At the r2SCAN level, Mn2Fe3Ni2 (space group #107) (remark: doubtful) shows a net magnetization of 1.28 μB/atom. At the r2SCAN level, CaMnWO6 (space group #149) shows a net magnetization of 0.33 μB/atom.